DFT results

Compound & Symmetry & Method & Result \\
\hline
BaTe2 & I4/mcm & rev-vdW-DF2 & formation enthalpy -1.24 eV atom⁻¹ \\
Na2O12P4Pb & Cmme & r²SCAN & ρ_calc 3.75 g cm⁻³; signed distance to the hull of all other phases (positive above) 41 meV atom⁻¹; cohesive energy Ec 5.03 eV atom⁻¹ \\